Within PBEsol, orthorhombic In3AlPSb3 in Amm2, #38 is found to have a Debye temperature (elastic) of 229.4 K.

Within PET-MAD-S 1.6 (machine-learned potential), Sr2AuAs in R3m is found to have a Debye temperature (elastic) of 174.2 K.